HSE06 hybrid DFT run on Sr4SSe3 [P2/c] finished: calculated band-gap energy = 3.14 eV
B1WC run on Mg2SiGePAs3 [P1] (remark: doubtful: it includes the strain energy of another functional's geometry) finished: energy of mixing ΔE_mix (reference states: Mg2Si2PAs3 and Mg2Ge2PAs3, both in space group C2) = -0.508 meV atom⁻¹